Calculated properties

- Al2O3/As-terminated In0.5Ga0.5As(001), mean line of the regular As atoms inside the In0.5Ga0.5As in a stack: HSE06 ΔSCF (remark: one small model of the interface; the alloy is an ordered stand-in) As 3d binding energy measured from the In0.5Ga0.5As valence-band maximum minus that of gaseous AsH3 measured from the vacuum level -8.48 eV
- HfO2 on GaAs(110), mean line of the regular As atoms inside the GaAs in a stack: PBEsol ΔSCF on HSE06 geometries (remark: one small model of the interface) As 3d binding energy measured from the GaAs valence-band maximum minus that of gaseous AsH3 measured from the vacuum level -7.93 eV